First-principles data

SevenNet-0 (machine-learned potential) run on CaCuAuSn2 (Cm) finished: energy relative to the P2/c order = 5.406 meV/atom